Calculated properties

Al4InGa3N8 (Cm, No. 8)
functional: SevenNet-l3i5+D3(BJ) (machine-learned potential)
E_mix (ref. AlGaN2 and AlInN2, both P3m1): 9.047 meV/atom